Calculated properties

ScAl₃O₆ (P3̄m1) (-3% biaxial strain in the (0001) plane, other dimensions held) was studied in DFT (PBEsol), where its ⟨d_NN⟩ equals 1.858 Å, its shortest bond length from Al to its first coordination sphere equals 1.745 Å and its maximum distance from Al to its first-shell neighbors equals 1.971 Å.
Within rev-vdW-DF2, Pb4SSe3 (Pm) (on the lattice of Sn4SSe3) is found to have a ⟨d_NN⟩ of 2.880 Å and a Pb-site bond length averaged over the 3 nearest neighbours of 2.935 Å.
Within DFT (PBE), PTaO4 (Cmmm) (on the lattice of AsTaO4) is found to have a ⟨d_NN⟩ of 2.042 Å and a P-site bond length averaged over the 6 nearest neighbours of 2.123 Å.
Within DFT (PBE), HfNbTi₂O₈ (Pm) (+2.4% shear strain between [100] and [010]) is found to have a ⟨d_NN⟩ of 1.991 Å, a shortest bond length from Nb to its first coordination sphere of 1.958 Å and a maximum distance from Nb to its first-shell neighbors of 2.063 Å.
Within DFT (PBEsol), In₇NP₆ (Imm2) (+1.2% shear strain between [010] and [001]) is found to have a ⟨d_NN⟩ of 2.435 Å, a shortest bond length from In to its first coordination sphere of 2.187 Å and a maximum distance from In to its first-shell neighbors of 2.572 Å.
Within DFT (PBE), WN (P6̄m2) (on the lattice of NbN) is found to have a ⟨d_NN⟩ of 2.235 Å and a W-site bond length averaged over the 6 nearest neighbours of 2.235 Å.
TaWC2 (P3m1) (-3.6% uniaxial strain along [1-100], other dimensions held) was studied in DFT (PBE), where its ⟨d_NN⟩ equals 2.017 Å, its shortest bond length from C to its first coordination sphere equals 1.985 Å and its maximum distance from C to its first-shell neighbors equals 2.061 Å.
Within r2SCAN meta-GGA, a 2D sheet of Sb₂Se₂Te (+0.75% uniaxial strain in its plane, at right angles to a shortest lattice vector) is found to have a ⟨d_NN⟩ of 2.878 Å, a z_max − z_min of the atomic positions of 7.115 Å, a shortest bond length from Sb to its first coordination sphere of 2.809 Å, a maximum distance from Sb to its first-shell neighbors of 3.160 Å and a resulting in-plane strain in the transverse direction of -0.236 %.